Computed values

## MoPd2Zn [No. 139]
MACE-MPA-0 (machine-learned potential) results
Voigt–Reuss–Hill shear modulus: 58.23 GPa
Young's modulus (Voigt–Reuss–Hill average): 156.1 GPa
elastic stiffness constant C11: 196.6 GPa
elastic stiffness constant C12: 144.3 GPa
elastic stiffness constant C13: 137.0 GPa
elastic stiffness constant C33: 238.7 GPa